Simulation summary

m-zirconia, As-on-O substitution, 4-fold Zr-coordinated O site, mean distance 2.21 Å, total magnetic moment 1 μB for q = +4 and 0 μB for q = +3
functional: DD-r2SCAN
remark: it has rearranged away from the named sites; one charge is never the lowest (negative U)
configuration-coordinate difference ΔQ between the q = +4 and q = +3 equilibrium geometries: 1.99 amu^½ Å
ΔR_max between charge states +4 and +3: 0.10 Å

polar orthorhombic hafnium oxide [No. 29], Mg-on-Hf substitution, M_tot = 0 μ_B at q = 0, M_tot = 1 μ_B at q = -1
functional: DD-r2SCAN
remark: one charge is never the lowest (negative U)
configuration-coordinate difference ΔQ between the q = 0 and q = -1 equilibrium geometries: 5.85 amu^½ Å
ΔR_max between charge states 0 and -1: 0.93 Å

rutile TiO2 [P42/mnm], Re on Ti's site, net spin 2 μB at charge +1 and 3 μB at charge 0, in a metastable form at charge +1
functional: HISS
remark: depends on the cell's size
configuration-coordinate difference ΔQ between the q = +1 and q = 0 equilibrium geometries: 1.27 amu^½ Å
ΔR_max between charge states +1 and 0: 0.09 Å

interstitial H in the SiO2/Si(111) interface region, 0.1 Å from interface 1 in a-SiO2, bonded to 2 Si for q = +1 and to 1 Si for q = -1
functional: hybrid DFT (HSE06)
remark: one site in one model; its rebonding leaves an atom further out short of a bond; this method missed its lab check; includes rebonding
configuration-coordinate difference ΔQ between the +1 and -1 charge states: 10.4 amu^½ Å

O vacancy near the interface of Hf0.5Zr0.5O2 on SiO2 on Si(001), 0.1 Å into the amorphous SiO2 from interface 2, the first interface of SiO2 with Hf0.5Zr0.5O2, at a site bonded to 1 Hf + 1 Si + 1 Zr
functional: hybrid DFT (HSE06)
remark: one site in one model; not converged with the cell's size; this method missed its lab check; includes rebonding
configuration-coordinate difference ΔQ between the +2 and +1 charge states: 11.2 amu^½ Å

diamond cubic silicon, complex of a substitutional C dopant and a Na interstitial, M_tot = 0 μ_B at q = +1, M_tot = 1 μ_B at q = 0
functional: DD-r2SCAN
remark: one charge is never the lowest (negative U); the pair isn't bound at some charges
configuration-coordinate difference ΔQ between the q = +1 and q = 0 equilibrium geometries: 9.64 amu^½ Å
ΔR_max between charge states +1 and 0: 1.37 Å

zinc-blende SiGe [F-43m], vacancy of Si next to interstitial H, an ordered alloy, net spin 0 μB at charge +1 and 1 μB at charge 0
functional: hybrid DFT (HSE06)
configuration-coordinate difference ΔQ between the q = +1 and q = 0 equilibrium geometries: 2.64 amu^½ Å
ΔR_max between charge states +1 and 0: 0.19 Å

alpha-alumina [No. 167], complex of a Ga-on-Al substitution and a H interstitial, total magnetization (μB): 1 for q = -2, 0 for q = -3, metastable minimum for q = -2
functional: DD-r2SCAN
remark: it has rearranged away from the named sites; the pair isn't bound at some charges
configuration-coordinate difference ΔQ between the q = -2 and q = -3 equilibrium geometries: 2.06 amu^½ Å
ΔR_max between charge states -2 and -3: 0.27 Å

quartz (silica) [No. 154], complex of a Zr-on-Si substitution and the Si vacancy, M_tot = 1 μ_B at q = -1, M_tot = 0 μ_B at q = -2
functional: hybrid DFT (HSE06)
remark: the same atoms are lower as another defect; it has rearranged away from the named sites
configuration-coordinate difference ΔQ between the q = -1 and q = -2 equilibrium geometries: 3.20 amu^½ Å
ΔR_max between charge states -1 and -2: 0.25 Å

zinc-blende ZnSe, Zn vacancy, total magnetization (μB): 0 for q = 0, 1 for q = -1, metastable minimum for q = -1
functional: DD-r2SCAN
configuration-coordinate difference ΔQ between the q = 0 and q = -1 equilibrium geometries: 13.16 amu^½ Å
ΔR_max between charge states 0 and -1: 0.88 Å

zinc-blende GaAs [F-43m], B on Ga's site next to a vacancy of As, net spin 0 μB at charge +3 and 1 μB at charge +2
functional: DFT (r2SCAN)
remark: one charge is never the lowest (negative U)
configuration-coordinate difference ΔQ between the q = +3 and q = +2 equilibrium geometries: 5.03 amu^½ Å
ΔR_max between charge states +3 and +2: 0.38 Å

wurtzite AlN [P63mc], Na on Al's site, net spin 2 μB at charge 0 and 1 μB at charge -1, in a metastable form at charge -1
functional: DD-r2SCAN
configuration-coordinate difference ΔQ between the q = 0 and q = -1 equilibrium geometries: 1.24 amu^½ Å
ΔR_max between charge states 0 and -1: 0.12 Å